Ni7GeO16 (space group P-3m1) | r²SCAN+U+rVV10 | calculated density: 5.23 g/cm3 | formation energy ΔE$_{cp}$ relative to the most competing phases: 176 meV/atom
Mg$_2$ZnWO$_6$ (space group #146) | evGW0 from r²SCAN | minimum vertical QP gap in eigenvalue-only self-consistent GW with fixed W (evGW0): 5.66 eV
ZrTi$_5$N$_4$ (11-2) (space group #12) | r²SCAN | surface energy γ: 1.70 J/m2
K$_2$HgGeS$_4$ (space group #121) | r²SCAN+rVV10 | V/N: 24.1 Å3/atom